When a cobalt substitutional on zinc (Co_Zn) in IGZO (No. 160) (modeled as ordered, net defect charge +1 e, N↑ − N↓ = 4) is calculated with r²SCAN, the off-center displacement of Co is 0.10 Å.